First-principles data

formula & space group & case & method & result \\
\hline
SnTiSr$_2$O$_6$ & #225 & biaxially strained by +1% in the (110) plane & PBE & calculated minimum direct energy gap 2.995 eV \\
LaYAl2O6 & Imm2 & -3% uniaxial strain along [001] & PBEsol & cell length a 5.307 Å; cell length b 7.557 Å; unit cell dimension c 5.151 Å; volumetric mass density 6.073 g cm⁻³; avg. NN distance r$_{NN}$ 1.963 Å; shortest bond length from Al to its first coordination sphere 1.871 Å \\
LuV$_4$P$_2$ & P4$_2$/mnm, #136 & - & PBE & E$_{form}$ -0.77 eV atom⁻¹ \\
ordered Ga$_{0.5}$Al$_{0.5}$As$_{0.5}$Sb$_{0.5}$ & #160 & - & rSCAN & effective mass of electrons 0.09 mₑ \\